Simulation summary

With LDA, we obtain for InAlPSb (Pmm2, #25) (remark: doubtful: it includes the strain energy of another functional's geometry) an energy of mixing from In2PSb and Al2PSb in the P-4m2 structure of 6.796 meV/atom.